formula & case & functional & remark & result \\
\hline
gas-phase reaction SiH(NMe2)3 + HF → SiF(NMe2)3 + H2 & - & transition-state theory on PBE0-D3(BJ) & not checked against measurements; the barrier from the reactants' complex may be much higher & base-10 logarithm of the per-molecule reaction rate in s⁻¹ at 200 °C and p(co-reactant) = 100 Pa -9.0; base-10 logarithm of the per-molecule reaction rate in s⁻¹ at 300 °C and p(co-reactant) = 100 Pa -7.0; base-10 logarithm of the per-molecule reaction rate in s⁻¹ at 400 °C and p(co-reactant) = 100 Pa -5.5 \\
gas-phase reaction GaMe3 + H2O → GaMe2(OH) + CH4 & - & transition-state theory on ωB97M-V//PBE0-D3(BJ) & not checked against measurements; the barrier from the reactants' complex may be much higher & base-10 logarithm of the per-molecule reaction rate in s⁻¹ at 200 °C and p(co-reactant) = 100 Pa -2.8; base-10 logarithm of the per-molecule reaction rate in s⁻¹ at 300 °C and p(co-reactant) = 100 Pa -1.8; base-10 logarithm of the per-molecule reaction rate in s⁻¹ at 400 °C and p(co-reactant) = 100 Pa -1.1 \\
gas-phase reaction ZnEt2 + H2S → ZnEt(SH) + C2H6 & - & transition-state theory on ωB97M-V//PBE0-D3(BJ) & not checked against measurements; the barrier from the reactants' complex may be much higher & base-10 logarithm of the per-molecule reaction rate in s⁻¹ at 200 °C and p(co-reactant) = 100 Pa -5.9; base-10 logarithm of the per-molecule reaction rate in s⁻¹ at 300 °C and p(co-reactant) = 100 Pa -4.4; base-10 logarithm of the per-molecule reaction rate in s⁻¹ at 400 °C and p(co-reactant) = 100 Pa -3.4 \\
the gas-phase reaction WBr6 + H2 → WHBr5 + HBr & - & transition-state theory on r²SCAN-D4//ωB97M-V & not checked against measurements & base-10 logarithm of the per-molecule reaction rate in s⁻¹ at 200 °C and p(co-reactant) = 100 Pa -7.5; base-10 logarithm of the per-molecule reaction rate in s⁻¹ at 300 °C and p(co-reactant) = 100 Pa -5.4; base-10 logarithm of the per-molecule reaction rate in s⁻¹ at 400 °C and p(co-reactant) = 100 Pa -4.0 \\
gas-phase reaction Zn(iPr)2 + HF → Zn(iPr)F + C3H8 & - & transition-state theory on r²SCAN-D4//PBE0-D3(BJ) & not checked against measurements; the barrier from the reactants' complex may be much higher & base-10 logarithm of the per-molecule reaction rate in s⁻¹ at 200 °C and p(co-reactant) = 100 Pa 1.2; base-10 logarithm of the per-molecule reaction rate in s⁻¹ at 300 °C and p(co-reactant) = 100 Pa 1.5; base-10 logarithm of the per-molecule reaction rate in s⁻¹ at 400 °C and p(co-reactant) = 100 Pa 1.7 \\
gas-phase reaction SiH4 + H2O → SiH3(OH) + H2 & - & transition-state theory on ωB97M(2)//PBE0-D3(BJ) & not checked against measurements; the barrier from the reactants' complex may be much higher & base-10 logarithm of the per-molecule reaction rate in s⁻¹ at 200 °C and p(co-reactant) = 100 Pa -14.0; base-10 logarithm of the per-molecule reaction rate in s⁻¹ at 300 °C and p(co-reactant) = 100 Pa -10.9; base-10 logarithm of the per-molecule reaction rate in s⁻¹ at 400 °C and p(co-reactant) = 100 Pa -8.6 \\
the gas-phase reaction GaMe2(OiPr) + H2O → GaMe2(OH) + iPrOH & - & transition-state theory on ωB97M-V//PBE0-D3(BJ) & not checked against measurements; the saddle lies below the separated products; the reactants first form a complex; the barrier from the reactants' complex may be much higher & base-10 logarithm of the per-molecule reaction rate in s⁻¹ at 200 °C and p(co-reactant) = 100 Pa 5.7; base-10 logarithm of the per-molecule reaction rate in s⁻¹ at 300 °C and p(co-reactant) = 100 Pa 5.0; base-10 logarithm of the per-molecule reaction rate in s⁻¹ at 400 °C and p(co-reactant) = 100 Pa 4.6 \\
gas-phase reaction SiMe3(NMe2) + NH3 → SiMe2(NH2)(NMe2) + CH4 & - & transition-state theory on PBE0-D3(BJ) & not checked against measurements; the barrier from the reactants' complex may be much higher & base-10 logarithm of the per-molecule reaction rate in s⁻¹ at 200 °C and p(co-reactant) = 100 Pa -20.4; base-10 logarithm of the per-molecule reaction rate in s⁻¹ at 300 °C and p(co-reactant) = 100 Pa -16.5; base-10 logarithm of the per-molecule reaction rate in s⁻¹ at 400 °C and p(co-reactant) = 100 Pa -13.7 \\
the gas-phase reaction SiH3(NiPr2) + NH3 → SiH2(NH2)(NiPr2) + H2 & - & transition-state theory on PBE0-D3(BJ) & not checked against measurements; the barrier from the reactants' complex may be much higher & base-10 logarithm of the per-molecule reaction rate in s⁻¹ at 200 °C and p(co-reactant) = 100 Pa -13.7; base-10 logarithm of the per-molecule reaction rate in s⁻¹ at 300 °C and p(co-reactant) = 100 Pa -11.0; base-10 logarithm of the per-molecule reaction rate in s⁻¹ at 400 °C and p(co-reactant) = 100 Pa -9.1 \\
gas-phase reaction GaI3 + H2O → GaI2(OH) + HI & - & transition-state theory on ωB97M(2)//PBE0-D3(BJ) & not checked against measurements; the saddle lies below the separated products; the barrier from the reactants' complex may be much higher & base-10 logarithm of the per-molecule reaction rate in s⁻¹ at 200 °C and p(co-reactant) = 100 Pa -3.2; base-10 logarithm of the per-molecule reaction rate in s⁻¹ at 300 °C and p(co-reactant) = 100 Pa -2.1; base-10 logarithm of the per-molecule reaction rate in s⁻¹ at 400 °C and p(co-reactant) = 100 Pa -1.2 \\
gas-phase reaction SiMe(NMe2)3 + HF → SiMeF(NMe2)2 + HNMe2 & - & transition-state theory on ωB97M-V//PBE0-D3(BJ) & not checked against measurements; the barrier from the reactants' complex may be much higher & base-10 logarithm of the per-molecule reaction rate in s⁻¹ at 200 °C and p(co-reactant) = 100 Pa -0.3; base-10 logarithm of the per-molecule reaction rate in s⁻¹ at 300 °C and p(co-reactant) = 100 Pa 0.1; base-10 logarithm of the per-molecule reaction rate in s⁻¹ at 400 °C and p(co-reactant) = 100 Pa 0.4 \\
gas-phase reaction Zn(OMe)2 + HF → ZnF(OMe) + MeOH & - & transition-state theory on r²SCAN-D4//PBE0-D3(BJ) & not checked against measurements; the saddle lies below the separated products; the reactants first form a complex; the barrier from the reactants' complex may be much higher; at the collision or kT/h limit & base-10 logarithm of the per-molecule reaction rate in s⁻¹ at 300 °C and p(co-reactant) = 100 Pa 6.9; base-10 logarithm of the per-molecule reaction rate in s⁻¹ at 400 °C and p(co-reactant) = 100 Pa 6.9 \\
gas-phase reaction MoF6 + H2O → MoF5(OH) + HF & - & transition-state theory on r²SCAN-D4//PBE0-D3(BJ) & not checked against measurements; the barrier from the reactants' complex may be much higher & base-10 logarithm of the per-molecule reaction rate in s⁻¹ at 200 °C and p(co-reactant) = 100 Pa -3.0; base-10 logarithm of the per-molecule reaction rate in s⁻¹ at 300 °C and p(co-reactant) = 100 Pa -2.0; base-10 logarithm of the per-molecule reaction rate in s⁻¹ at 400 °C and p(co-reactant) = 100 Pa -1.3 \\
gas-phase reaction ZnMe2 + NH3 → ZnMe(NH2) + CH4 & - & transition-state theory on r²SCAN-D4//PBE0-D3(BJ) & not checked against measurements; the barrier from the reactants' complex may be much higher & base-10 logarithm of the per-molecule reaction rate in s⁻¹ at 200 °C and p(co-reactant) = 100 Pa -7.3; base-10 logarithm of the per-molecule reaction rate in s⁻¹ at 300 °C and p(co-reactant) = 100 Pa -5.3; base-10 logarithm of the per-molecule reaction rate in s⁻¹ at 400 °C and p(co-reactant) = 100 Pa -3.9 \\
gas-phase reaction InMe2Cl + NH3 → InMeCl(NH2) + CH4 & - & transition-state theory on r²SCAN-D4//PBE0-D3(BJ) & not checked against measurements; the barrier from the reactants' complex may be much higher & base-10 logarithm of the per-molecule reaction rate in s⁻¹ at 200 °C and p(co-reactant) = 100 Pa -5.1; base-10 logarithm of the per-molecule reaction rate in s⁻¹ at 300 °C and p(co-reactant) = 100 Pa -3.7; base-10 logarithm of the per-molecule reaction rate in s⁻¹ at 400 °C and p(co-reactant) = 100 Pa -2.7 \\
gas-phase reaction Ti(OMe)4 + HF → TiF(OMe)3 + MeOH & - & transition-state theory on r²SCAN-D4//PBE0-D3(BJ) & not checked against measurements; the reactants first form a complex; the barrier from the reactants' complex may be much higher & base-10 logarithm of the per-molecule reaction rate in s⁻¹ at 200 °C and p(co-reactant) = 100 Pa 6.5; base-10 logarithm of the per-molecule reaction rate in s⁻¹ at 300 °C and p(co-reactant) = 100 Pa 5.9; base-10 logarithm of the per-molecule reaction rate in s⁻¹ at 400 °C and p(co-reactant) = 100 Pa 5.4 \\
gas-phase reaction P(NMe2)3 + NH3 → P(NH2)(NMe2)2 + HNMe2 & - & transition-state theory on ωB97M-V//PBE0-D3(BJ) & not checked against measurements; the barrier from the reactants' complex may be much higher & base-10 logarithm of the per-molecule reaction rate in s⁻¹ at 200 °C and p(co-reactant) = 100 Pa -19.2; base-10 logarithm of the per-molecule reaction rate in s⁻¹ at 300 °C and p(co-reactant) = 100 Pa -15.5; base-10 logarithm of the per-molecule reaction rate in s⁻¹ at 400 °C and p(co-reactant) = 100 Pa -12.9 \\
gas-phase reaction SiPh(OMe)3 + HF → SiPhF(OMe)2 + MeOH & - & transition-state theory on ωB97M-V//PBE0-D3(BJ) & not checked against measurements; the barrier from the reactants' complex may be much higher & base-10 logarithm of the per-molecule reaction rate in s⁻¹ at 200 °C and p(co-reactant) = 100 Pa -3.7; base-10 logarithm of the per-molecule reaction rate in s⁻¹ at 300 °C and p(co-reactant) = 100 Pa -2.7; base-10 logarithm of the per-molecule reaction rate in s⁻¹ at 400 °C and p(co-reactant) = 100 Pa -2.0 \\
the gas-phase reaction BiH3 + NH3 → BiH2(NH2) + H2 & - & transition-state theory on PBE0-D3(BJ) & not checked against measurements; the barrier from the reactants' complex may be much higher & base-10 logarithm of the per-molecule reaction rate in s⁻¹ at 200 °C and p(co-reactant) = 100 Pa -14.5; base-10 logarithm of the per-molecule reaction rate in s⁻¹ at 300 °C and p(co-reactant) = 100 Pa -11.3; base-10 logarithm of the per-molecule reaction rate in s⁻¹ at 400 °C and p(co-reactant) = 100 Pa -9.1 \\
gas-phase reaction SiH2Br2 + HF → SiH2FBr + HBr & - & transition-state theory on CCSD(T)//PBE0-D3(BJ) & not checked against measurements; the barrier from the reactants' complex may be much higher & base-10 logarithm of the per-molecule reaction rate in s⁻¹ at 200 °C and p(co-reactant) = 100 Pa -8.9; base-10 logarithm of the per-molecule reaction rate in s⁻¹ at 300 °C and p(co-reactant) = 100 Pa -6.8; base-10 logarithm of the per-molecule reaction rate in s⁻¹ at 400 °C and p(co-reactant) = 100 Pa -5.3 \\
the gas-phase reaction WBr5 + H2 → WHBr4 + HBr & - & transition-state theory on CCSD(T)//ωB97M-V & not checked against measurements; spin-orbit coupling is treated only roughly & base-10 logarithm of the per-molecule reaction rate in s⁻¹ at 200 °C and p(co-reactant) = 100 Pa -6.7; base-10 logarithm of the per-molecule reaction rate in s⁻¹ at 300 °C and p(co-reactant) = 100 Pa -4.9; base-10 logarithm of the per-molecule reaction rate in s⁻¹ at 400 °C and p(co-reactant) = 100 Pa -3.7 \\
gas-phase reaction Sn(NEt2)4 + H2O → Sn(NEt2)3(OH) + HNEt2 & - & transition-state theory on ωB97M-V//PBE0-D3(BJ) & not checked against measurements; the barrier from the reactants' complex may be much higher & base-10 logarithm of the per-molecule reaction rate in s⁻¹ at 200 °C and p(co-reactant) = 100 Pa 1.0; base-10 logarithm of the per-molecule reaction rate in s⁻¹ at 300 °C and p(co-reactant) = 100 Pa 1.2; base-10 logarithm of the per-molecule reaction rate in s⁻¹ at 400 °C and p(co-reactant) = 100 Pa 1.3 \\
gas-phase reaction SeH2 + NH3 → SeH(NH2) + H2 & - & transition-state theory on CCSD(T)//PBE0-D3(BJ) & not checked against measurements; the barrier from the reactants' complex may be much higher & base-10 logarithm of the per-molecule reaction rate in s⁻¹ at 200 °C and p(co-reactant) = 100 Pa -32.0; base-10 logarithm of the per-molecule reaction rate in s⁻¹ at 300 °C and p(co-reactant) = 100 Pa -25.9; base-10 logarithm of the per-molecule reaction rate in s⁻¹ at 400 °C and p(co-reactant) = 100 Pa -21.6 \\
gas-phase reaction Al(hfac)3 + H2O → Al(OH)(hfac)2 + Hhfac & hfac: hexafluoroacetylacetonato & transition-state theory on ωB97M-V//PBE0-D3(BJ) & not checked against measurements; the saddle lies below the separated products; the barrier from the reactants' complex may be much higher & base-10 logarithm of the per-molecule reaction rate in s⁻¹ at 200 °C and p(co-reactant) = 100 Pa -6.9; base-10 logarithm of the per-molecule reaction rate in s⁻¹ at 300 °C and p(co-reactant) = 100 Pa -5.2; base-10 logarithm of the per-molecule reaction rate in s⁻¹ at 400 °C and p(co-reactant) = 100 Pa -4.0 \\
gas-phase reaction ZrCp(NMe2)3 + H2O → Zr(NMe2)3(OH) + CpH & - & transition-state theory on ωB97M(2)//PBE0-D3(BJ) & not checked against measurements; the barrier from the reactants' complex may be much higher & base-10 logarithm of the per-molecule reaction rate in s⁻¹ at 200 °C and p(co-reactant) = 100 Pa -7.1; base-10 logarithm of the per-molecule reaction rate in s⁻¹ at 300 °C and p(co-reactant) = 100 Pa -5.4; base-10 logarithm of the per-molecule reaction rate in s⁻¹ at 400 °C and p(co-reactant) = 100 Pa -4.3 \\
gas-phase reaction Ru(tBu-amd)2(CO)2 + H2 → RuH(tBu-amd)(CO)2 + HtBu-amd & tBu-amd: N,N'-di-tert-butylacetamidinato & transition-state theory on PBE0-D3(BJ) & not checked against measurements; oxidative addition wasn't searched & base-10 logarithm of the per-molecule reaction rate in s⁻¹ at 200 °C and p(co-reactant) = 100 Pa -11.3; base-10 logarithm of the per-molecule reaction rate in s⁻¹ at 300 °C and p(co-reactant) = 100 Pa -8.7; base-10 logarithm of the per-molecule reaction rate in s⁻¹ at 400 °C and p(co-reactant) = 100 Pa -6.8 \\
the gas-phase reaction SnI4 + H2O → SnI3(OH) + HI & - & transition-state theory on ωB97M-V//PBE0-D3(BJ) & not checked against measurements; the barrier from the reactants' complex may be much higher & base-10 logarithm of the per-molecule reaction rate in s⁻¹ at 200 °C and p(co-reactant) = 100 Pa -6.4; base-10 logarithm of the per-molecule reaction rate in s⁻¹ at 300 °C and p(co-reactant) = 100 Pa -4.7; base-10 logarithm of the per-molecule reaction rate in s⁻¹ at 400 °C and p(co-reactant) = 100 Pa -3.4 \\
gas-phase reaction Hf(MeCp)2Me(OMe) + HF → Hf(MeCp)2F(OMe) + CH4 & - & transition-state theory on r²SCAN-D4//PBE0-D3(BJ) & not checked against measurements; the barrier from the reactants' complex may be much higher & base-10 logarithm of the per-molecule reaction rate in s⁻¹ at 200 °C and p(co-reactant) = 100 Pa 2.6; base-10 logarithm of the per-molecule reaction rate in s⁻¹ at 300 °C and p(co-reactant) = 100 Pa 2.6; base-10 logarithm of the per-molecule reaction rate in s⁻¹ at 400 °C and p(co-reactant) = 100 Pa 2.5 \\
gas-phase reaction Nb(OiPr)5 + NH3 → Nb(NH2)(OiPr)4 + iPrOH & - & transition-state theory on r²SCAN-D4//PBE0-D3(BJ) & not checked against measurements; the saddle lies below the separated products; the barrier from the reactants' complex may be much higher & base-10 logarithm of the per-molecule reaction rate in s⁻¹ at 200 °C and p(co-reactant) = 100 Pa -0.3; base-10 logarithm of the per-molecule reaction rate in s⁻¹ at 300 °C and p(co-reactant) = 100 Pa 0.0; base-10 logarithm of the per-molecule reaction rate in s⁻¹ at 400 °C and p(co-reactant) = 100 Pa 0.2 \\
gas-phase reaction Zn(OtBu)2 + HF → ZnF(OtBu) + tBuOH & - & transition-state theory on ωB97M-V//PBE0-D3(BJ) & not checked against measurements; the saddle lies below the separated products; the reactants first form a complex; the barrier from the reactants' complex may be much higher; at the collision or kT/h limit & base-10 logarithm of the per-molecule reaction rate in s⁻¹ at 300 °C and p(co-reactant) = 100 Pa 6.9 \\
gas-phase reaction In(Me-amd) + H2O → In(OH) + HMe-amd & Me-amd: N,N'-dimethylacetamidinato & transition-state theory on r²SCAN-D4//PBE0-D3(BJ) & not checked against measurements; the saddle lies below the separated products; the reactants first form a complex; the barrier from the reactants' complex may be much higher & base-10 logarithm of the per-molecule reaction rate in s⁻¹ at 200 °C and p(co-reactant) = 100 Pa 5.2; base-10 logarithm of the per-molecule reaction rate in s⁻¹ at 300 °C and p(co-reactant) = 100 Pa 4.6; base-10 logarithm of the per-molecule reaction rate in s⁻¹ at 400 °C and p(co-reactant) = 100 Pa 4.3 \\
the gas-phase reaction SeMe2 + H2O → SeMe(OH) + CH4 & - & transition-state theory on ωB97M(2)//PBE0-D3(BJ) & not checked against measurements; the barrier from the reactants' complex may be much higher & base-10 logarithm of the per-molecule reaction rate in s⁻¹ at 200 °C and p(co-reactant) = 100 Pa -36.4; base-10 logarithm of the per-molecule reaction rate in s⁻¹ at 300 °C and p(co-reactant) = 100 Pa -29.5; base-10 logarithm of the per-molecule reaction rate in s⁻¹ at 400 °C and p(co-reactant) = 100 Pa -24.6 \\